Computed values

sapphire (Al2O3), F-on-O substitution, C2 geometry, q = +1 by PBEsol at r²SCAN's lattice → interatomic distance d_F–Al from the defect F, averaged over 2 adjacent Al atoms 1.939 Å